r2SCAN with HSE06 band edges run on As4GeNa8 in Fd-3m, cubic, As self-interstitial finished: unpaired electron count at charge +1 = 0.00, unpaired electron count at charge 0 = 1
r2SCAN with HSE06 band edges run on BO2SeY in Cmc2_1, orthorhombic, Zr replacing Y finished: unpaired electron count at charge +1 = 0.00, unpaired electron count at charge 0 = 1, unpaired electron count at charge -1 = 2
r2SCAN+rVV10 with HSE06 band edges run on chalcopyrite silver gallium selenide, Se on the Ga site finished: unpaired electron count at charge +1 = 0.00, unpaired electron count at charge 0 = 1, unpaired electron count at charge -1 = 0.00, unpaired electron count at charge -2 = 1
r2SCAN with HSE06 band edges run on BrMoNdO4 in P-1, triclinic, Nb replacing Mo, 2i position, fractional coordinates 0.27, 0.59, 0.63 (remark: further charges may be stable) finished: unpaired electron count at charge 0 = 1, unpaired electron count at charge -1 = 0.00
r2SCAN+rVV10 with HSE06 band edges run on zinc blende indium antimonide in F-43m, cubic, interstitial Cr atom (remark: further charges may be stable) finished: unpaired electron count at charge +1 = 5
r2SCAN with HSE06 band edges run on double perovskite O6ScSr2Ta in P2_1/c, monoclinic, Li replacing Sr finished: unpaired electron count at charge +1 = 0.00, unpaired electron count at charge 0 = 1, unpaired electron count at charge -1 = 0.00
r2SCAN+rVV10 with HSE06 band edges run on Nb2PS10 in P2_12_12, orthorhombic, missing S atom, crystallographic site 4c, frac. coords. [0.17, 0.11, 0.6] (remark: From another starting structure this defect rearranged the whole cell, so a lower form exists, its energies are upper limits, and its levels may be wrong) finished: unpaired electron count at charge 0 = 0.00, unpaired electron count at charge -1 = 1
r2SCAN with HSE06 band edges run on orthorhombic lutetium molybdate, Nb replacing Mo, 8d: 0.14, 0.39, 0.38 finished: unpaired electron count at charge +2 = 1, unpaired electron count at charge +1 = 0.00, unpaired electron count at charge 0 = 1, unpaired electron count at charge -1 = 0.00
r2SCAN+rVV10 with HSE06 band edges run on BeHgTe2 in I-42d, tetragonal, Te on the Hg site finished: unpaired electron count at charge +2 = 0.00, unpaired electron count at charge +1 = 1, unpaired electron count at charge 0 = 0.00, unpaired electron count at charge -1 = 1, unpaired electron count at charge -2 = 0.00
r2SCAN with HSE06 band edges run on lapieite (CuNiS3Sb), Ni on the Sb site (remark: further charges may be stable) finished: unpaired electron count at charge 0 = 1, unpaired electron count at charge -1 = 2
r2SCAN+rVV10 with HSE06 band edges run on As2S2Se in P2_1/c, monoclinic, F replacing Se finished: unpaired electron count at charge +1 = 0.00, unpaired electron count at charge 0 = 1, unpaired electron count at charge -1 = 0.00
r2SCAN with HSE06 band edges run on As26Ga27N in P1, triclinic, As self-interstitial finished: unpaired electron count at charge +1 = 0.00, unpaired electron count at charge 0 = 1, unpaired electron count at charge -1 = 0.00
r2SCAN with HSE06 band edges run on As4Be2GeSi in I-4, tetragonal, Sb replacing Ge finished: unpaired electron count at charge +1 = 0.00, unpaired electron count at charge 0 = 1
r2SCAN with HSE06 band edges run on lonsdaleite silicon, substitutional N dopant finished: unpaired electron count at charge +1 = 0.00, unpaired electron count at charge 0 = 1, unpaired electron count at charge -1 = 0.00
r2SCAN with HSE06 band edges run on Sr6CaHf(BO3)6 in R-3, La on Sr's site (remark: further charges may be stable) finished: unpaired electron count at charge +1 = 0.00, unpaired electron count at charge 0 = 1
r2SCAN with HSE06 band edges run on ZnBe2S3 in Fdd2, Li on Zn's site (remark: further charges may be stable) finished: unpaired electron count at charge 0 = 1, unpaired electron count at charge -1 = 0.00